Task: estimate the HSE06 on r2SCAN geometries result for an O atom (bonded to 2 In and 1 Ga; 2.92 Å from the defect) at an O vacancy holding one H (charge +1; as H on metal; the missing O was bonded to 2 In and 2 Ga; nearest metals Ga at 2.0 Å, In at 2.1 Å, Ga at 2.3 Å, In at 2.7 Å and Ga at 3.3 Å) in amorphous In-Ga oxide (In:Ga = 3:1) (remark: such values missed their lab check; a learned potential made the glass).
Answer: ¹⁷O quadrupole coupling constant (C_Q) 6.17 MHz

Task: estimate the DFT (r2SCAN) result for interstitial O in a-InGaZnO4 cooled at a rate of 3 K ps⁻¹ (at a site where it rests at charge 0 as a peroxide ion, with O bonded to Ga at 1.98 Å, In at 2.13 Å, and O bonded to Zn at 2.01 Å, In at 2.23 Å) (remark: a learned potential made the glass; not checked against measurements, and a related check on crystals missed; the RPA puts such levels lower in energy; one site in one model).
Answer: transition level (0/-2) below Ec 0.84 eV

Task: estimate the PBE0-D3(BJ)/SMD//B3LYP-D4 result for Si-N hydrolysis in Si(NH2)2(OH)-NHSiH3 (SiN cluster model, aqueous, ethylenediamine-assisted) (3 further explicit waters, etchant at 1 mol/L, associative path) (remark: this method missed its lab check).
Answer: Gibbs free energy of association of the separated reactants into the reactant complex at 25 °C 5.4 kJ mol⁻¹, G(TS1) − G(separated reactants) for Si–O bond formation with H transfer at 25 °C 49.5 kJ mol⁻¹, ΔG(INT1, adduct) at 25 °C relative to separated reactants 40.5 kJ mol⁻¹, free energy of the hydrogen-transfer transition state TS2 with respect to the isolated reactants at 25 °C 54.7 kJ mol⁻¹, free energy of intermediate 2 (an adduct) with respect to the isolated reactants at 25 °C 1.2 kJ mol⁻¹ and free energy at 25 °C of the third activated complex (2 hydrogen transfers) with the separated reactants taken as zero 43.8 kJ mol⁻¹

Q: What does RPBE//rev-vdW-DF2 give for the reaction Ir(MeCp)* + H* → Ir* + MeCpH* on Ir(111) (MeCpH: 1-methylcyclopentadiene) (remark: this method puts whole depositions too far uphill)?
A: The reaction energy E_rxn, non-interacting separate adsorbates is 1.72 eV.

Task: estimate the transition-state theory on rev-vdW-DF2//r2SCAN+rVV10 result for bis(dimethylamino)dimethylsilane adsorbed on clean Mo(110) (1.12 nm² cell, gas at 10 Pa) (remark: this method missed its lab check on desorption; crowded by its periodic images).
Answer: log10 of the equilibrium site occupancy (fraction of sites) by the intact molecule at 250 °C, neglecting reactions -2.0

Q: What does harmonic transition-state theory on RPBE//rev-vdW-DF2 give for Mo(NH)F4* dissociation to MoF4* + NH* on β-Mo2N(001) (Mo/N termination)?
A: The log10(kf/s⁻¹) at 200 °C is -4.1, the log10(kf/s⁻¹) at 300 °C is -1.0, the log10(kf/s⁻¹) at 400 °C is 1.1 and the log10 of the reverse rate coefficient in s⁻¹ per surface site at 300 °C, for unit coverages of the reacting species is -0.2.

Task: estimate the ωB97M-V//PBE0-D3(BJ) result for the gas-phase reaction WPhF5 → WF5 + Ph (remark: not checked against measurements).
Answer: DH_298 (bond dissociation enthalpy) 227.7 kJ mol⁻¹, Gibbs free energy change of the reaction at 298 K and 1 bar 171 kJ mol⁻¹, Gibbs free energy change of the reaction at 500 K and 1 bar 131 kJ mol⁻¹ and Gibbs free energy change of the reaction at 700 K and 1 bar 92 kJ mol⁻¹

Task: estimate the hybrid DFT (HSE06) result for a hydrogen–nitrogen defect pair (H(i)–N(C)) in 4H-SiC (on the quasi-cubic site of C, net spin 1 μB at charge +1 and 0 μB at charge 0) (remark: one charge is never the lowest (negative U); such values missed their lab check).
Answer: energy released on relaxing charge state +1 from the equilibrium geometry of charge state 0 to its own 0.67 eV, dimensionless Huang–Rhys coupling constant S for the defect relaxing in charge state +1 from its charge 0 geometry 10, effective vibrational energy ħΩ of the charge +1 state along the +1/0 configuration coordinate 61 meV, energy released on relaxing charge state 0 from the equilibrium geometry of charge state +1 to its own 0.88 eV, dimensionless Huang–Rhys coupling constant S for the defect relaxing in charge state 0 from its charge +1 geometry 11 and effective vibrational energy ħΩ of the charge 0 state along the +1/0 configuration coordinate 75 meV

Q: What does B2GP-PLYP-D3(BJ)//ωB97X-D3(BJ) give for the gas-phase dissociative electron attachment e⁻ + ZrCl4(NMe3) → ZrCl3(NMe3)⁻ + Cl (remark: not checked against measurements; a ground state's spin is unsure)?
A: The thermochemical threshold Eth(0 K) is 4.27 eV.

Q: What does ωB97M-V//ωB97X-D3(BJ) give for gas-phase fragmentation of the SF4⁻ anion to F⁻ and neutral SF3 (remark: not checked against measurements)?
A: The reaction energy for dissociation at 0 K is 2.22 eV.

Q: What does transition-state theory on rev-vdW-DF2//r2SCAN+rVV10 give for the reaction O-H* + Ru(cymene)(chd) → O-Ru(cymene)(chd·H)* (Ru(cymene)(chd) = (1,3-cyclohexadiene)(p-cymene)ruthenium) at a full inhibitor layer of acetic acid (bound by AcOH + OH* → C2H3O2* + H2O; 0.7 per nm²) on model SiOCH: methylated a-SiO2, 2.8 Si-CH3 nm⁻², 1.4 OH nm⁻² (1.45 nm² cell, gas at 10 Pa) (remark: not checked against measurements; from a constrained structure, not a true saddle; one patch of a glass that a learned potential made; the product can fall back, so it assumes a further step that takes 1 s; the slab may have a lower form; with estimated vibrations)?
A: The base-10 logarithm of the per-site net rate in s⁻¹ at 150 °C, assuming no competing reactions is -19.3, the base-10 logarithm of the per-site net rate in s⁻¹ at 250 °C, assuming no competing reactions is -17.1 and the base-10 logarithm of the per-site net rate in s⁻¹ at 350 °C, assuming no competing reactions is -16.9.

Task: estimate the PBEsol on r2SCAN+rVV10 geometries result for TiO2 (anatase, 8 f.u.) with In on 2 of the Ti sites and Cl on 2 of the O sites (lowest arrangement found, stress-free, space group Cm, the ideal anatase cell's axes a ≤ b) (remark: not checked against measurements; the anatase cell is probably only metastable).
Answer: avg. O Born effective charge (BEC, aa component) -2.87 e, mean Born effective charge Z*bb of O -2.18 e, avg. O Born effective charge (BEC, cc component) -2.54 e, avg. Cl Born effective charge (BEC, aa component) -0.53 e, mean Born effective charge Z*bb of Cl -1.64 e and avg. Cl Born effective charge (BEC, cc component) -1.20 e

Q: What does RPBE give for near-interface V_O, SiO2 on Si-strained Si0.5Ge0.5(001) (0.9 Å into the Si0.5Ge0.5 from interface 1, total charge 0, reaction: Si-Si + H2 → Si-H + H-Si) (remark: one path at one site in one model; the reactants have a lower arrangement; not checked against measurements)?
A: The activation barrier in the forward direction is 1.45 eV and the EFS − EIS is -0.32 eV.

Task: estimate the DFT (PBEsol) result for Al at the coincidence interface of Ir(111) with bcc Ta(110) (one solute atom per 0.77 nm², matched at 6:5 surface cells, rotated by 19.5°, Ta strained by 0.8% and -1.3%) (remark: the same calculation in r2SCAN missed its lab check; an idealized interface, with no sites tried inside the Ta; the conductor would break within itself first).
Answer: Δ(2γ_int) per solute atom in the Rice-Wang model, solute on the Ta fracture surface (negative = embrittling) 1.44 eV

Task: estimate the RPBE result for a regular Ga-O bond near the interface of Al2O3 on GaN(0001) (0.1 Å into the amorphous Al2O3 from interface 1, the Ga face, (0001), of GaN against Al2O3, total charge 0, reaction: Ga-O + H2 → Ga-H + H-O) (remark: one path at one site in one model; not checked against measurements).
Answer: energy change from the isolated neutral site and gaseous H2 to the initial state 1.32 eV, energy of the transition state with respect to the neutral site plus free H2 2.23 eV and final-state energy, EFS, with the bare neutral site and H2 in the gas phase as the energy zero 2.11 eV

Task: estimate the DFT (r2SCAN) result for substitutional S on Al sites at the Σ3 (111)[1-10] STGB in CsCl-structured NiAl (7.04 solute atoms per nm²) (remark: the solute changed the boundary's structure).
Answer: minimum S–Ni separation 2.14 Å, minimum S–Al separation 2.41 Å, Q_Bader of solute S -1.14 e and grain boundary expansion relative to the clean boundary, measured along the boundary normal 0.45 Å

Task: estimate the r2SCAN+rVV10 result for In/Ta co-substituted HfO2 (monoclinic, P21/c) with cation fractions of 12.5% and 12.5%, respectively (stress-free, one quasi-random Hf24In4Ta4O64 cell) (remark: not checked against measurements).
Answer: isotropic aggregate bulk modulus, (KV + KR)/2 176 GPa and arithmetic mean of the Voigt and Reuss shear moduli 95 GPa

Q: What does HSE06 on r2SCAN geometries give for an O atom (neighbours Ga at 1.91 Å (which has 5 O), Zn at 1.94 Å (4 O), Zn at 2.07 Å (4 O), Zn at 2.22 Å (4 O); 3.93 Å from the defect) at an O vacancy (charge 0; the missing O was bonded to 3 In and 1 Ga; nearest metals Ga at 1.7 Å, In at 2.2 Å, In at 2.5 Å, In at 2.6 Å and Zn at 3.1 Å) in amorphous In-Ga-Zn oxide (In:Ga:Zn = 1:3:2) (remark: such values missed their lab check; a learned potential made the glass)?
A: The ¹⁷O quadrupole coupling constant (C_Q) is 4.18 MHz and the ηQ is 0.40.

Q: What does r2SCAN+rVV10 give for Cl2 on β-Si3N4(0001) (6.0 F/nm², 6.0 NH/nm²) (coverage 0.67 per nm², intact) (remark: not checked against measurements)?
A: The adsorbate binding energy Eb (more negative = stronger binding) is -0.34 eV.

Q: What does HSE06-D3(BJ)//r2SCAN+rVV10 give for the reaction GeH4(g) + Cl* → GeH3* + HCl(g) (exchange with a surface group; the two bonds swap partners) at a surface Ge atom on Cl-covered Ge(110) (1.36 nm² cell) (remark: not checked against measurements; a state may be no true minimum; includes the strain of a crowded layer)?
A: The reverse activation barrier measured from the adsorbed final state is 0.29 eV.

Q: What does B3LYP-D4/C-PCM with no outer waters give for the [Ge(C3H4O3)(OH)2(H2O)] species in an aqueous medium (trigonal bipyramidal, singlet, ligand bound by 1 alcohol O and 1 carboxyl O; ligand, in any protonation state: L-lactate)?
A: The r(O–H) for the most positive H is 0.974 Å, the zero-point energy (ZPE) is 331.5 kJ mol⁻¹ and the coordination number of the Ge center is 5.

Task: estimate the LAK on r2SCAN geometries result for an O atom (bonded to 4 In; to 3 In without the defect; 2.59 Å from the defect) at interstitial H (charge -1; as H on metal; nearest metals In at 1.8 Å, In at 2.0 Å, Ga at 2.8 Å, In at 3.1 Å and Zn at 3.2 Å) in amorphous oxide with a metal composition of In:Ga:Zn = 2:2:1 (remark: such values missed their lab check; a learned potential made the glass; usually not the lowest form at this charge).
Answer: ¹⁷O quadrupole coupling constant (C_Q) 2.10 MHz

Task: estimate the r2SCAN+rVV10 result for the reaction Si-CH3 + HBr → Si-Br + CH4 of one molecule with one Si-CH3 bond in hydrogenated amorphous silicon carbonitride (SiCN:H) with 39% H (modelled as Si36N22C28H54) (at one 1.87 Å bond picked for a low transition state, with the attacked Si bonded to 1 N and 3 C, and the leaving C to 3 H and 1 Si at angles of 111°, 111° and 112° to the bond) (remark: the glass is a bond-switching model; the highest of 2 saddles; a higher saddle may lie on the way).
Answer: zero-point energy (ZPE) contribution to the transition state energy, referenced to the isolated molecule and the empty glass 0.00 eV

Task: estimate the ωB97M-V/SMD//B3LYP-D4 result for the third transition state in the aqueous cleavage of the Al-Sb bond of Al(OH)2(H2O)-SbH2 (a cluster model of AlSb) by H3PO4 (3 further explicit waters, etchant at 1 mol/L, a path on which the metal first binds the new group; at this point: H transfer).
Answer: q_IAO(central Al) 1.59 e and leaving Sb atom charge (IAO) -0.18 e

Task: estimate the DFT (r2SCAN) result for oxygen vacancy near the a-Al2O3/a-InGaZnO4 interface (3.2 Å into the amorphous Al2O3 from interface 1, at a site bonded to 4 Al) (remark: one site in one model; one charge is only metastable; the defect moves or rebonds away from this site; a lower structure may be missing; the same calculation in HSE06 missed its lab check).
Answer: +2/0 CTL referenced to the VBM of amorphous InGaZnO4 2.88 eV

Q: What does DFT (LDA) give for monoclinic (P21/c) HfO2 with Lu on 12.5% of the cation sites and Ta on 12.5% of the cation sites (stress-free, one quasi-random Hf24Lu4Ta4O64 cell)?
A: The ⟨ε^S⟩, static relative permittivity is 18.2, the lowest eigenvalue of the clamped static dielectric tensor is 14.7, the intermediate principal clamped static permittivity ε^S is 18.9 and the maximum principal static dielectric constant, strain-clamped is 21.0.

Task: estimate the DD-RSH-CAM result for a silicon dopant on an aluminum site in cubic AlSb (F-43m).
Answer: nearest-neighbour Si–Sb distance, charge state -1 2.64 Å and off-centre displacement of the Si atom at charge -1 1.72 Å

Task: estimate the DFT (LDA) result for ZrO2 (polar orthorhombic Pca2₁) doped with Sr on 3.12% of the cation sublattice and charge-balanced by vacancies on 1.56% of O sites ((111) film at -3% biaxial strain, one quasi-random Zr31SrO63 cell, uniform polarization reversal with oxygen crossing the cation planes, through Pbcm) (remark: not checked against measurements).
Answer: ferroelectric switching barrier 102.6 meV per formula unit, reaction energy of polarization switching, E_final − E_initial, without dopant rearrangement -2.8 meV per formula unit and spontaneous polarization Ps (half the switched charge along c) 62.0 μC/cm²

Q: What does HSE06 (relaxed in HSE06) give for substitutional F on the O site in amorphous In-Ga-O (In:Ga = 2:1) (at an O site originally bonded to Ga at 1.85 Å, In at 2.17 Å, In at 2.18 Å, Ga at 2.23 Å) (remark: a learned potential made the glass; not checked against measurements; one site in one model)?
A: The transition level (+1/-1) below Ec is -0.84 eV.

Q: What does transition-state theory on optB88-vdW//r2SCAN+rVV10 give for (cyclopentadienyl)trimethoxohafnium adsorbed on dimerized Si(100)-(2×1) surface saturated with one H atom per dimer atom (1.18 nm² cell) (remark: not checked against measurements)?
A: The decadic logarithm of the molecular desorption rate constant in s⁻¹ at 150 °C is 12.0.

Task: estimate the r2SCAN+rVV10 result for the reaction B-C + H2 → B-H + H-C of one molecule with one B-C bond in amorphous SiBCN with 8 at.% H (Si28B24N54C8H10 model) (at one 1.64 Å bond picked for a low transition state, with the attacked B bonded to 1 N and 2 C, and the leaving C to 2 B and 2 Si at angles of 91°, 117° and 121° to the bond) (remark: the glass is a bond-switching model; this glass's gap and easiest reactions may be those of defects).
Answer: computed HOMO–LUMO gap at Γ of the initial molecule-free cell 2.25 eV, computed Γ–Γ gap of the periodic cell at the reactant-complex geometry 2.25 eV, computed zone-centre energy gap of the cell at the reaction's saddle point 2.23 eV and computed Γ-point band gap of the product supercell 2.17 eV

Task: estimate the rev-vdW-DF2 result for SF4 on clean Co(0001) (coverage 1.19 per nm², intact) (remark: the same calculation in r2SCAN+rVV10 missed its lab check; at best metastable, as a reacted form is lower in r2SCAN+rVV10).
Answer: adsorbate binding energy Eb (more negative = stronger binding) -0.90 eV